Simulation summary

Formula, Space group, Theory, Mass per unit volume [g/cm3], ⟨d_NN⟩ [angstrom], Unit-cell parameter a [angstrom], b [angstrom], Unit-cell parameter c [angstrom], Average of the 4 shortest interatomic distances from the Ga site [angstrom]
Ga2AlN3, Imm2, DFT (PBEsol), 5.215, 1.909, 3.153, 9.456, 4.452, 1.948